DFT results

Ba$_{3}$In$_{5}$ [P6$_{3}$/mmc], Zn$_\text{In}$ (3-fold site), 1 in 20; r²SCAN; density of states N(E) averaged over approximately E$_{F}$ ± 0.4 eV 0.480 states/eV per atom
Al$_{2}$GaY$_{8}$ [P$\bar{1}$]; r²SCAN+D3(BJ)-ATM; density of states N(E) averaged over approximately E$_{F}$ ± 0.4 eV 0.953 states/eV per atom
AlNaSi [P4/nmm], Al$_\text{Na}$ (q = 0), 24-atom cell; SCAN; density of states N(E) averaged over approximately E$_{F}$ ± 0.4 eV 0.182 states/eV per atom
GaLaPd [P$\bar{6}$m2]; TM; density of states N(E) averaged over approximately E$_{F}$ ± 0.4 eV 0.793 states/eV per atom
Hf$_{2}$NTaTi [P4/mmm], Ta$_\text{Ti}$ (q = 0), 30-atom cell; vdW-DF3-opt1; density of states N(E) averaged over approximately E$_{F}$ ± 0.4 eV 0.745 states/eV per atom
A15 IrV$_{3}$, Pt$_\text{Ir}$, 25% Pt; vdW-DF; density of states N(E) averaged over approximately E$_{F}$ ± 0.4 eV 0.943 states/eV per atom
Sb$_{4}$SeTe$_{5}$ [Imm2], Te$_\text{Sb}$ (q = 0) (site 4 of 4), 30-atom cell; LDA (remark: doubtful: the cells may differ in a second way, such as a distortion that only some of them made, so their differences needn't come from the stated change); density of states N(E) averaged over approximately E$_{F}$ ± 0.4 eV 0.533 states/eV per atom
Ag$_{5}$Cu$_{3}$ [P4/mmm], Li$_\text{Ag}$ (site 2 of 3), 1 in 20; HSE; density of states N(E) averaged over approximately E$_{F}$ ± 0.4 eV 0.246 states/eV per atom